transition-state theory on rev-vdW-DF2//r²SCAN+rVV10 (no better than guessing on published processes) predicts that the initial uptake of bis(ethylcyclopentadienyl)ruthenium after the inhibitor butanoic acid (100 Pa; a full layer wherever it stays) on bare Ru(0001) versus amorphous Si3N4 with 4.3 NH2 and 4.3 NH per nm² (precursor at 10 Pa) (remark: this method missed its lab check on sticking probabilities; first steps on ideal surfaces, not a film's selectivity; one patch of a glass that a learned potential made; the slab has a lower form; this approach missed its lab check on selectivity; uptake on Ru(0001) is rough; uptake on Si3N4 may be too low) has a log10 of the uptake rate on Ru(0001) over that on Si3N4 (150 °C) of 19.9.